DFT results

## Ge₅Te₆ (space group #166)
the Boltzmann equation for a metal (on r2SCAN's electron-phonon coupling, with PBEsol's spin-orbit correction) results
mean free path of electrons at 300 K in r2SCAN, with any correction for spin-orbit coupling: 2.4 nm
phonon-limited resistivity at 300 K in r2SCAN, with any correction for spin-orbit coupling: 133.13 μΩ cm
resistivity at 300 K of a square wire 8 nm wide in r2SCAN, with any correction for spin-orbit coupling: 135.6 μΩ cm
Drude lifetime of the electrons at 300 K in r2SCAN, with any correction for spin-orbit coupling: 4.7 fs
ratio of the highest to the lowest resistivity by direction: 1.93
phonon-limited resistivity at 300 K along the best direction: 111.77 μΩ cm

## Sc₂GeSe (space group #166)
r2SCAN+rVV10 results
volume: 20.7 Å³ per atom

## rutile SnO2 (space group P42/mnm)
DFT-r2SCAN results
bulk modulus: 207 GPa
measured: bulk modulus = 205 GPa

## Ti₃MgN₄ (space group #166)
DFT-r2SCAN results
shear modulus: 184 GPa
Young's modulus: 443 GPa

## Zr₂Sr₃O₇ (space group #139)
r2SCANh results
electronic permittivity: 3.81
lowest optical vibration at Γ: -24 cm⁻¹
highest vibration at Γ, with the longitudinal shift: 755 cm⁻¹

## Zn4TeSe3 (space group I-42m)
DFT-HSE06 results
calculated least direct gap: 2.24 eV

## Y₂La₂O (space group #123)
r2SCAN+rVV10 results
net moment: 0.00 μB per atom

## Cd₃TeS₂ (space group #43)
strained cells' levels (r2SCAN, without spin-orbit coupling) results
electrons' deformation potential: 4.2 eV